- non-crystalline Si₂N₂O carrying NH₂ (1.7 per nm²), OH (3.4 per nm²) and NH (3.4 per nm²), recoil ejection of Si(OH) from the surface, collective outward-normal kick to Si(OH), 1 Si-O and 2 Si-N surface bonds, Si 2.26 Å below the highest atom, 1.18 nm² cell, 0 K: r²SCAN (remark: a learned potential made the glass) average Bader charge on the bonded N neighbours prior to recoil -1.99 e, average Bader charge on the bonded O neighbours prior to recoil -1.63 e